First-principles data

Ba4MgSi2N6 (space group Fddd) by r2SCAN => mean phonon frequency (Ba) 97 cm-1, mean phonon frequency (Mg) 300 cm-1, mean phonon frequency (Si) 494 cm-1, mean phonon frequency (N) 461 cm-1
K2Mn3V2O8(CO3) (space group P6_3/m), T = 300 K by r2SCAN+U => lattice thermal conductivity 2.3 W/(m K), isotopically pure lattice thermal conductivity 2.3 W/(m K), lattice thermal conductivity in 100 nm grains 2.0 W/(m K), lattice thermal diffusivity 1.0 mm²/s, isochoric heat capacity 2.25 MJ/(m³ K), heat capacity weighted anharmonic linewidth percent of frequency 3.0
Nb3Al3C (space group Fd-3m) by r2SCAN => resistivity rise at 300 K 0.39 % per K, resistivity at 77 K 9.4 μΩ cm, resistivity of 8nm wire along best of three axes at 300 K 98 μΩ cm, current weighted mean free path at 300 K 3.5 nm, Drude lifetime at 300 K 8.9 fs, electronic thermal conductivity by Wiedemann Franz at 300 K 9.6 W/(m K)
CaAgBiF6 (space group P4_2nm) by r2SCAN (remark: signs depend on the cell's orientation) => second-harmonic coefficient (d33) 1.28 pm/V, second-harmonic coefficient (d31) -0.33 pm/V
selenium monosulfide (SeS) (space group C2), holes by HSE06 + spin-orbit coupling => highest power factor over relaxation time (300 K) 12 ×10¹⁰ W/(m K² s), highest power factor over relaxation time (600 K) 32 ×10¹⁰ W/(m K² s), highest power factor over relaxation time (900 K) 48 ×10¹⁰ W/(m K² s)
beta-bismuth iron oxide by r2SCAN+U and HSE06 => total infrared intensity 6544 km/mol, highest polar longitudinal frequency 595 cm-1
C6H8MnN8O4 (space group Pnnm) by r2SCAN+rVV10 and HSE06 (remark: has imaginary modes) => static dielectric constant 3.7
LaOSe (space group Cmce), conduction-band electrons by r2SCAN + spin-orbit coupling (remark: The undoped crystal's own electrons and holes change the coefficient by 10 μV/K or more up to 10¹⁹ per cm³ at 900 K, and the second set's often at heavier doping and lower temperature too. Those values hang on the gap, and on giving electrons and holes the same relaxation time. r2SCAN usually makes a gap too narrow. HSE06 gives these bands a gap of 1.38 eV) => highest power factor over relaxation time (300 K) 88 ×10¹⁰ W/(m K² s), highest power factor over relaxation time (600 K) 140 ×10¹⁰ W/(m K² s), highest power factor over relaxation time (900 K) 160 ×10¹⁰ W/(m K² s)
LaYSb2O8 (space group I-4) by r2SCAN (remark: signs depend on the cell's orientation) => piezoelectric stress coefficient (e14) -0.13 C/m², piezoelectric stress coefficient (e15) 0.00 C/m², piezoelectric stress coefficient (e31) -0.07 C/m², piezoelectric stress coefficient (e36) -0.09 C/m²
Ba2Ta2O7 (space group Imma), conduction-band electrons by HSE06 + spin-orbit coupling => highest power factor over relaxation time (300 K) 4.9 ×10¹⁰ W/(m K² s), highest power factor over relaxation time (600 K) 13 ×10¹⁰ W/(m K² s), highest power factor over relaxation time (900 K) 21 ×10¹⁰ W/(m K² s)
Sc2MgGa2 (space group P4/mbm) by r2SCAN => mean on site force constant (Sc) 89 N/m, mean on site force constant (Mg) 70 N/m, mean on site force constant (Ga) 101 N/m
CuNb(PO4)2 (space group P2_1/m) by r2SCAN => highest phonon frequency 1282 cm-1, highest longitudinal phonon frequency at gamma 1282 cm-1, mean phonon frequency 477 cm-1, Debye temperature of the mean phonon frequency 915 K, widest phonon gap 248 cm-1, zero point energy 88.7 meV/atom
La3BiO7 (space group Cmcm), holes by r2SCAN + spin-orbit coupling => Seebeck coefficient at 900 K (doping 1e+18 per cm³) 762 μV/K, Seebeck coefficient at 900 K (doping 1e+19 per cm³) 564 μV/K, Seebeck coefficient at 900 K (doping 1e+20 per cm³) 366 μV/K, Seebeck coefficient at 900 K (doping 1e+21 per cm³) 176 μV/K
K3GaO3 (space group C2/m) by r2SCAN => static dielectric constant 8.2
La2CuSbS5 (space group Ima2), conduction-band electrons by r2SCAN + spin-orbit coupling => Seebeck coefficient at 300 K (doping 1e+18 per cm³) -591 μV/K, Seebeck coefficient at 300 K (doping 1e+19 per cm³) -395 μV/K, Seebeck coefficient at 300 K (doping 1e+20 per cm³) -210 μV/K, Seebeck coefficient at 300 K (doping 1e+21 per cm³) -49 μV/K
ScNbPd2Sn2 (space group Pmn2_1), T = 600 K by r2SCAN => median free path (heat carriers) 43 nm, median speed (heat carriers) 2.5 km/s, median lifetime (heat carriers) 14 ps
InGa7As8 (space group F-43m) by r2SCAN + spin-orbit coupling (remark: The undoped crystal's own electrons and holes change the coefficient by 10 μV/K or more up to 10¹⁸ per cm³ at 900 K, and the second set's often at heavier doping and lower temperature too. Those values hang on the gap, and on giving electrons and holes the same relaxation time. r2SCAN usually makes a gap too narrow. HSE06 gives these bands a gap of 1.00 eV) => undoped conductivity over relaxation time (600 K) 0.012 ×10¹⁸ per Ω m s, undoped conductivity over relaxation time (900 K) 0.14 ×10¹⁸ per Ω m s
Ba4InSbO8 (space group Cmmm) by r2SCAN => rms displacement at 298 K (Ba, a) 0.088 Å, rms displacement at 298 K (Ba, b) 0.073 Å, rms displacement at 298 K (Ba, c) 0.089 Å, rms displacement at 298 K (In, a) 0.062 Å, rms displacement at 298 K (In, b) 0.065 Å, rms displacement at 298 K (In, c) 0.062 Å
niobium oxide phosphate (NbO(PO4)) (space group P4/n) by r2SCAN => rms displacement along one axis (O, 0 K) 5.9 pm, rms displacement along one axis (O, 300 K) 9.6 pm, rms displacement along one axis (P, 0 K) 3.9 pm, rms displacement along one axis (P, 300 K) 7.0 pm, rms displacement along one axis (Nb, 0 K) 3.2 pm, rms displacement along one axis (Nb, 300 K) 6.4 pm
La3MnAlS7 (space group P6_3), T = 300 K by r2SCAN => frequency below which heat is carried in 100 nm grains (50%) 42 cm-1, frequency below which heat is carried in 100 nm grains (90%) 133 cm-1
RbLiBr2 (space group Cmcm) by r2SCAN+rVV10 => energy above hull 1 meV/atom, cohesive energy 3.22 eV/atom, density 3.42 g/cm³
ZnBeS2 (space group I-42d) by r2SCAN (remark: signs depend on the cell's orientation) => second-harmonic coefficient (d14) 5.96 pm/V
AgCu2TaSe4 (space group P-42m), conduction-band electrons by HSE06 + spin-orbit coupling => Seebeck coefficient at 600 K (doping 1e+18 per cm³) -651 μV/K, Seebeck coefficient at 600 K (doping 1e+19 per cm³) -454 μV/K, Seebeck coefficient at 600 K (doping 1e+20 per cm³) -267 μV/K, Seebeck coefficient at 600 K (doping 1e+21 per cm³) -115 μV/K
MgZn7O8 (space group Cm), holes by HSE06 + spin-orbit coupling => Seebeck coefficient at 600 K (doping 1e+18 per cm³) 755 μV/K, Seebeck coefficient at 600 K (doping 1e+19 per cm³) 557 μV/K, Seebeck coefficient at 600 K (doping 1e+20 per cm³) 360 μV/K, Seebeck coefficient at 600 K (doping 1e+21 per cm³) 178 μV/K
Sr2Hf3O8 (space group C2/m), T = 600 K by r2SCAN => lattice thermal conductivity within one 100 nm grain (a) 1.8 W/(m K), lattice thermal conductivity within one 100 nm grain (b) 2.7 W/(m K), lattice thermal conductivity within one 100 nm grain (c) 3.0 W/(m K)
CuInZrSeS2 (space group Cmcm) by r2SCAN + spin-orbit coupling (remark: The undoped crystal's own electrons and holes change the coefficient by 10 μV/K or more up to 10¹⁸ per cm³ at 600 K and up to 10¹⁹ at 900 K, and the second set's often at heavier doping and lower temperature too. Those values hang on the gap, and on giving electrons and holes the same relaxation time. r2SCAN usually makes a gap too narrow. HSE06 gives these bands a gap of 1.06 eV) => undoped Seebeck coefficient (a, 300 K) -439 μV/K, undoped Seebeck coefficient (a, 600 K) -288 μV/K, undoped Seebeck coefficient (a, 900 K) -212 μV/K, undoped Seebeck coefficient (b, 300 K) 396 μV/K, undoped Seebeck coefficient (b, 600 K) 303 μV/K, undoped Seebeck coefficient (b, 900 K) 248 μV/K
Cu3In3O8 (space group P2_1/c), T = 600 K by r2SCAN => lattice thermal conductivity (a) 4.5 W/(m K), lattice thermal conductivity (b) 3.8 W/(m K), lattice thermal conductivity (c) 3.6 W/(m K)
Na2Tm2B2TeO10 (space group P2_1/c), T = 300 K by r2SCAN => lattice thermal conductivity (a) 3.0 W/(m K), lattice thermal conductivity (b) 3.1 W/(m K), lattice thermal conductivity (c) 4.6 W/(m K)
huntite-type gadolinium chromium borate by r2SCAN+U => rms displacement along one axis at 298 K (Gd) 0.076 Å, rms displacement along one axis at 298 K (Cr) 0.058 Å, rms displacement along one axis at 298 K (B) 0.068 Å, rms displacement along one axis at 298 K (O) 0.081 Å
ScHfTaO6 (space group P4_2nm), T = 600 K by r2SCAN => frequency below which heat is carried (50%) 70 cm-1, frequency below which heat is carried (90%) 216 cm-1
orthorhombic trizirconium tetranitride, T = 300 K by r2SCAN => median speed (heat carriers along the worst direction) 2.4 km/s, median lifetime (heat carriers along the worst direction) 9.8 ps
half-Heusler VRuSb (space group F-43m) by r2SCAN => rms displacement along one axis at 298 K (V) 0.070 Å, rms displacement along one axis at 298 K (Ru) 0.068 Å, rms displacement along one axis at 298 K (Sb) 0.070 Å